- tetragonal Co₂CsS₂ [I4/mmm], (100)-oriented surface, 5.6 Å thick film: TM calculated band gap Eg 0.0 eV
- GaPtCoMn, thin film exposing the (110) face, thickness of about 8 Å, with substitution of the outermost Co by Ir: r2SCAN calculated band gap Eg 0.0 eV
- monoclinic Mo₂S₂SeTe [Pm]: TASK calculated band gap Eg 1.0 eV
- tetragonal ZnK₃H₅ [I4/mcm]: HSE06@PBE calculated band gap Eg 4.8 eV
- orthorhombic ZnCu₂Y [Pnma]: LDA calculated band gap Eg 0.0 eV
- MgIn2As2 [P63/mmc], (10-10) surface, 10.5 Å film: HSE12s calculated band gap Eg 0.0 eV
- MgSc2Co [P4/mmm], (110) surface, 8.8 Å film: HISS calculated band gap Eg 0.0 eV
- Cd2Hg2ZnSe4S [Cm]: PBEsol+D3 (remark: doubtful: the gap is so narrow that the bands may be crossed or inverted) calculated band gap Eg 0.1 eV
- monoclinic MoNb₂HfC₄ [C2/m], (010)-oriented surface, 4.7 Å thick film: HSE06 calculated band gap Eg 0.0 eV
- tetragonal Cu₈P [I4/mmm], (100)-oriented surface, 7.6 Å thick film: HSE06 calculated band gap Eg 0.0 eV
- rhombohedral AlZnPS [R3m], (112̄0)-oriented surface, 17.2 Å thick film: HSE06 calculated band gap Eg 2.7 eV
- Sn6Te2Se3 [C2]: r2SCAN calculated band gap Eg 0.0 eV
- tetragonal GaMgSrGe₂ [I4̄m2], (100)-oriented surface, 6.5 Å thick film: HSE12s calculated band gap Eg 0.0 eV
- tetragonal PdTi₅ [P4/mmm], (110)-oriented surface, 6.1 Å thick film: r2SCAN calculated band gap Eg 0.0 eV
- hexagonal CuMgP [P6̄2m], (101̄0)-oriented surface, 16.3 Å thick film: r2SCAN+rVV10 calculated band gap Eg 0.0 eV
- tetragonal NiIr₄ [I4/m], (100)-oriented surface, 8.9 Å thick film: HSE06 calculated band gap Eg 0.0 eV
- tetragonal AlPdZr₂ [P4/mmm], (110)-oriented surface, 4.2 Å thick film: HSE06 calculated band gap Eg 0.0 eV
- orthorhombic GaNiPt₄ [Cmmm], (100)-oriented surface, 7.8 Å thick film: PBEsol+DMFT calculated band gap Eg 0.0 eV
- rhombohedral LuNaPo₂ [R3̄m], (112̄0)-oriented surface, 8.8 Å thick film: HSE06 calculated band gap Eg 1.9 eV
- monoclinic PtSn₂S₆ [C2/m], 2D sheet, 2 ML: r2SCAN+D3(BJ)-ATM calculated band gap Eg 1.7 eV
- tetragonal Rh₈Ti [I4/mmm], (110)-oriented surface, 5.7 Å thick film: N12 calculated band gap Eg 0.0 eV
- AuAgIn [I4mm], (110) surface, 10.1 Å film: HISS+SOC calculated band gap Eg 0.0 eV
- orthorhombic SnTi₄N₂O [Amm2]: HSEsol calculated band gap Eg 0.0 eV
- rhombohedral RbBS₂ [R3̄c], (112̄0)-oriented surface, 7.9 Å thick film: r2SCAN calculated band gap Eg 3.1 eV
- B2 ScZn [Pm-3m], (110) surface, 4.7 Å film: HSE06 calculated band gap Eg 0.0 eV
- orthorhombic NiMg₂S₄ [Cmmm]: evGW0@PBEsol calculated band gap Eg 1.4 eV
- TiMoC [R3m]: HSE06 calculated band gap Eg 0.0 eV
- cubic Mo₄AlTa₃Nb₈ [Pm3̄m]: r2SCAN calculated band gap Eg 0.0 eV
- trigonal Sn₂NiPd [P3̄m1]: PBEsol+DMFT calculated band gap Eg 0.0 eV
- V3W3Mo2 [Immm], (100) surface, 7.7 Å film: HSE06 calculated band gap Eg 0.0 eV
- Pt5Cu6Zn [Immm]: HSE06 calculated band gap Eg 0.0 eV
- triclinic RuSc₅ [P1̄]: r2SCAN+rVV10 calculated band gap Eg 0.0 eV